Simulation summary

When the band of the Si-H stretch of SiH bonded to three Si (one mode per cell) at the reacting site before the step Si-H* + Si(nPr)(OMe)3 → Si-Si(nPr)(OMe)2* + MeOH on H-terminated Si(100)-(2×1) (one H per dimer atom) (1.2 nm² surface cell) is calculated with rev-vdW-DF2 (remark: not checked against measurements), the out-of-plane IR intensity per cell is 17 km/mol. When the band of the O-H stretch of weakly hydrogen-bonded OH bonded to Si (the lower in wavenumber of 2 such; one mode per cell) at the reacting site before the step O-HfCl3* + N2H4 → O-HfCl2(NHNH2)* + HCl (earlier: HfCl4 binds at O-H and loses Cl as HCl) on Q³ α-cristobalite SiO$_{2}$(101) surface (4.9 SiOH nm⁻²) (1.6 nm² surface cell) is calculated with r²SCAN+rVV10 (remark: not checked against measurements), the out-of-plane IR intensity per cell is 110 km/mol.